First-principles data

When ordered FrBa0.5Sr0.5F3 (space group Fm-3m, No. 225) is calculated with DFT (PBEsol) (remark: doubtful: the cell and its end members may not have kept one structure), the energy of mixing from FrSrF3 and FrBaF3 in the Pm-3m structure is -1.014 meV/atom.